Calculated properties

GaN (wurtzite), Zn content 8.33% and Ti content 8.33% of cation sites, stress-free, one quasi-random Ga40Zn4Ti4N48 cell, uniform polarization reversal through the layered hexagonal structure; r2SCAN+rVV10 (remark: this method missed its lab check; real films switch at far lower fields); intrinsic E_c from the steepest slope of the path (forward) 33.1 MV/cm; backward intrinsic coercive field (maximum-slope estimate from the switching path) 31.8 MV/cm
polar orthorhombic (Pca21) Hf0.5Zr0.5O2 with La on 6.25% of the cation sites and compensating vacancies on 1.56% of the O sites, (111) film at -1% biaxial strain, one quasi-random Hf15Zr15La2O63 cell, uniform polarization reversal with oxygen crossing the cation planes, through Pbcm; DFT-PBEsol (remark: the same calculation in r2SCAN+rVV10 missed its lab check; real films switch at far lower fields); intrinsic E_c from the steepest slope of the path (forward) 16.3 MV/cm; backward intrinsic coercive field (maximum-slope estimate from the switching path) 15.7 MV/cm